r2SCAN+rVV10 gives Nb2O5(100) (B-type pentoxide type) covered by La(111) an interface spacing of 0.80 Å.

r2SCAN+rVV10 with HSE06 band edges gives rhombohedral MgB9N(0001) deposited on cubic CdTe(111)B an E_v(MgB9N) - E_v(CdTe) of 0.08 eV and an E_c(MgB9N) - E_c(CdTe) of 1.14 eV.

r2SCAN gives ZnO(0001) covered by RhTe2 an interface energy of 1.12 J m⁻².

HSE06+SOC gives the junction between Ge and Ga0.5625Al0.4375As (substrate: GaAs(110)) an E_v(Ge) - E_v(Ga0.5625Al0.4375As) of 0.876 eV, a calculated band gap of Ge of 0.711 eV and a calculated band gap of Ga0.5625Al0.4375As of 1.921 eV.

r2SCAN+rVV10 predicts that BN(0001) (layered boron nitride structure) covered by La(001) (remark: this method failed its lab check) has an interfacial cleavage energy of 0.36 J m⁻², an effective work of adhesion min(W_sep, 2γ_metal) of 0.36 J m⁻² and a wetting angle θ of 125 deg.

r2SCAN+rVV10 with HSE06 band edges predicts that a monoclinic TiO(20-1)/orthorhombic Rb2P3(111) Schottky contact (remark: this method failed a lab check: a barrier's change between two metals on one substrate) has an electron injection barrier of 0.50 eV and a hole injection barrier of 0.85 eV.

r2SCAN with hybrid band edges gives a-Tm2O3 on a monolayer MoSe2 substrate (remark: a learned potential made the glass; this method failed its lab check; 4f levels left out) an E_c(Tm2O3) - E_c(MoSe2) of 2.892 eV and an E_v(MoSe2) - E_v(Tm2O3) of 0.966 eV.

r2SCAN+rVV10 gives a tetragonal YSi2(001)/chalcopyrite AgGaTe2(103) junction a shortest interatomic distance across the interface of 2.42 Å and an interface dipole potential of -0.54 eV.

r2SCAN with hybrid band edges, after melting in r2SCAN gives amorphous Hf0.8Zr0.2O2 on Si (remark: this method failed its lab check) an E_c(Hf0.8Zr0.2O2) - E_c(Si) of 1.393 eV and an E_v(Si) - E_v(Hf0.8Zr0.2O2) of 3.556 eV.

r2SCAN+rVV10 with HSE06 band edges predicts that Fm-3m Pt(111) on P63/m Si3N4(0001) (remark: this method failed a lab check: a barrier's change between two metals on one substrate) has an electron injection barrier of 4.65 eV and a hole injection barrier of 1.14 eV.

r2SCAN gives substitutional Se on the Si site at the GaP/Si(001) interface (0.84×10¹⁴ per cm²) a segregation energy from bulk Si of -0.20 eV.

r2SCAN+rVV10 with HSE06 band edges predicts that a MAX-phase Ti2AlN(0001)/palmierite-type Ba3V2O8(0001) Schottky contact (remark: this method failed a lab check: a barrier's change between two metals on one substrate) has an electron injection barrier of 0.47 eV and a hole injection barrier of 4.87 eV.

r2SCAN with HSE06 band edges gives crystalline Ti3Zn on amorphous Al2O3 (remark: a learned potential made the glass; doubtful) a hole injection barrier of 4.677 eV.

r2SCAN+rVV10 with HSE06 band edges predicts that the 2D heterostructure PtSeTe/HfSe2 (remark: unreliable, as it has next to no gap; this method failed a lab check: barrier for holes) has an E_v(HfSe2) - E_v(PtSeTe) of -0.930 eV.

r2SCAN+rVV10 with HSE06 band edges gives BiOCl(001) (matlockite type) covered by Fe(110) an electron injection barrier of -0.15 eV.

dielectric-dependent PBE0 gives a-Ba0.7Sr0.3O on a GaN substrate (remark: a learned potential made the glass) a calculated band-gap energy of the gate insulator of 3.627 eV.

r2SCAN with HSE06 band edges gives AlGaAs2(001) covered by Hf4CuSi4 (remark: this method failed its lab check) an electron injection barrier of 0.80 eV and a hole injection barrier of 0.94 eV.

r2SCAN+rVV10 with HSE06 band edges gives an orthorhombic Ti9Se2(010)/cubic GeTe(100) Schottky contact (remark: this method failed a lab check: a barrier's change between two metals on one substrate) an electron injection barrier of 0.19 eV and a hole injection barrier of 0.09 eV.

r2SCAN with hybrid band edges predicts that a-Hf0.8Sc0.2O1.9 on a GaN substrate (remark: a learned potential made the glass; this method failed a lab check: barrier for electrons) has an E_c(Hf0.8Sc0.2O1.9) - E_c(GaN) of 1.876 eV.

r2SCAN gives largely disordered NiTa on amorphous ZrO2 with 2 O/nm² between them (remark: a learned potential made the glass; this method failed its lab check) an effective workfunction Φ_eff of 4.066 eV.

r2SCAN+rVV10 predicts that a fluorite-type NiSi2(110)/tetragonal WO3(001) junction has a shortest interatomic distance across the interface of 1.62 Å and an interface dipole potential of -1.21 eV.

r2SCAN+rVV10 gives an orthorhombic YSi(001)/orthorhombic CaTiO3(010) junction a shortest interatomic distance across the interface of 2.15 Å and an interface dipole potential of -0.65 eV.

r2SCAN predicts that GaAs(110) covered by LaSi has an interface energy of -0.97 J m⁻².

HSE06+SOC predicts that the junction between In0.625Al0.375As0.625Sb0.375 and InP0.25As0.75 (substrate: GaSb(001)) has an E_c(InP0.25As0.75) - E_c(In0.625Al0.375As0.625Sb0.375) of -0.512 eV, an E_v(In0.625Al0.375As0.625Sb0.375) - E_v(InP0.25As0.75) of 0.172 eV, a calculated band gap of In0.625Al0.375As0.625Sb0.375 of 0.775 eV and a calculated band gap of InP0.25As0.75 of 0.435 eV.